DFT results

Crystal & Space group & Case & Theory & Remark & Result & measured \\
\hline
RhScB & Pmma & - & r2SCAN meta-GGA & - & average volume per atom 12.9 Å³ per atom & - \\
K2CuMn2S4H & Cm & - & r2SCAN meta-GGA & - & maximum local magnetic moment 3.95 μ_B; volume magnetization μ0M 0.00 T; ferromagnetic stabilization energy relative to the lowest competing magnetic order -252 meV per magnetic atom & - \\
Pd8CoSe8 & P-4 & - & r2SCAN meta-GGA & - & average volume per atom 19.7 Å³ per atom & - \\
RuAgCa3O6 & R-3c & - & r2SCAN meta-GGA & - & shear modulus G 54 GPa; Young modulus 139 GPa & - \\
InYBa3Sb4 & Pnma & - & r2SCAN meta-GGA & - & ρ 5.31 g/cm³; E_hull (compound itself excluded from the hull) 52 meV per atom; cohesion energy 3.67 eV/atom & - \\
Al11Ni12Si & P-3m1 & (10-11) surface plane, no spin & r2SCAN meta-GGA & - & surface formation energy 1.70 J m-2 & - \\
CuSi2O5 & C2/m & - & r2SCAN+U+rVV10 & - & average volume per atom 14.4 Å³ per atom & - \\
Fe2Ni3Mg6O12 & C2 & element: Fe & PBEsol+U+V (U and V by linear response) & - & largest atomic magnetic moment from PBEsol+U+V 3.94 μ_B & - \\
gamma-P3N5 & Imm2 & (100) surface plane & r2SCAN meta-GGA & - & ionization energy 7.75 eV & - \\
Bi3In3Na2 & P3m1 & (01-12) surface plane & GGA-PBEsol & - & surface formation energy 0.31 J m-2 & - \\
MnW6Nb2 & P-3m1 & (0001) surface plane & r2SCAN meta-GGA & - & surface formation energy 3.27 J m-2 & - \\
CdSiP2 & I-42d & - & r2SCAN meta-GGA & - & average volume per atom 21.2 Å³ per atom & - \\
In2GdO4 & P31m & - & r2SCAN meta-GGA & - & average volume per atom 14.9 Å³ per atom & - \\
RuCr6 & R-3 & - & r2SCAN meta-GGA & - & maximum local magnetic moment 2.53 μ_B; volume magnetization μ0M 0.00 T; magnitude of the spin polarisation of the Fermi-level density of states 0.00 %; ferromagnetic stabilization energy relative to the lowest competing magnetic order -279 meV per magnetic atom & - \\
Li4TiMo12S16 & P-1 & - & r2SCAN meta-GGA & - & magnetic moment 0.00 Bohr magnetons per atom & - \\
rock-salt VH & Fm-3m & - & r2SCAN meta-GGA & - & magnetic moment 0.07 Bohr magnetons per atom & - \\
ZrN & P63/mmc & (10-10) surface & GGA-PBEsol & - & E_vac − EF 4.05 eV & ZrN (Fm-3m): work function 3.9 eV \\
Ta5Ge & Pnna & - & r2SCAN meta-GGA & - & ΔHf -0.17 eV/atom & - \\
Sc3LuO6 & Pcca & - & r2SCAN meta-GGA & - & ΔHf -3.85 eV/atom & - \\
Al2B5 & P21/m & - & r2SCAN meta-GGA & - & ΔHf -0.04 eV/atom & - \\
Rh5FeTi2B2 & P4/mbm & - & r2SCAN meta-GGA & - & maximum local magnetic moment 3.35 μ_B; volume magnetization μ0M 0.35 T; magnitude of the spin polarisation of the Fermi-level density of states 50 %; ferromagnetic stabilization energy relative to the lowest competing magnetic order 13 meV per magnetic atom & saturation moment per atom 0.23 μB (5 K, at 7 T) \\
NbBiSb2Te6 & P1 & no spin & r2SCAN+rVV10 & - & ρ 6.87 g/cm³; cohesion energy 3.24 eV/atom; total density of states (TDOS) at EF 0.258 per eV per atom & - \\
TaGaO4 & I41/a & - & r2SCAN meta-GGA & - & ρ 8.74 g/cm³; cohesion energy 6.35 eV/atom & - \\
Ir4MnCr & Pmmn & - & GGA-PBEsol & the magnetic order is undecided & maximum local magnetic moment 2.05 μ_B; volume magnetization μ0M 0.13 T; magnitude of the spin polarisation of the Fermi-level density of states 8 % & - \\
AlMnF7 & C2 & - & r2SCAN+U & - & mass of F2 liberated in step 1 per unit mass of starting material 8.8 % & - \\
KMoO2 & P-1 & - & r2SCAN meta-GGA & - & magnetic moment 0.00 Bohr magnetons per atom & - \\
Mg5RhC6N12 & C2/m & - & r2SCAN meta-GGA & - & ρ 2.95 g/cm³; cohesion energy 5.43 eV/atom & - \\
MoInO & P2/m & - & r2SCAN meta-GGA & - & magnetic moment 0.00 Bohr magnetons per atom & - \\
CuCdO2 & C2/c & - & r2SCAN+U & - & average volume per atom 11.3 Å³ per atom & - \\
NbTi2O5 & Pmn21 & no spin & r2SCAN+U & - & ΔHf -3.00 eV/atom & - \\
Bi3GdO6 & C2/c & - & r2SCAN+rVV10 & - & maximum local magnetic moment 6.87 μ_B; volume magnetization μ0M 0.00 T; ferromagnetic stabilization energy relative to the lowest competing magnetic order -1 meV per magnetic atom & - \\
Ho8Ir24B5 & R-3m & - & r2SCAN meta-GGA & - & ρ 17.86 g/cm³; E_hull (compound itself excluded from the hull) 38 meV per atom; total density of states (TDOS) at EF 0.39 per eV per atom & - \\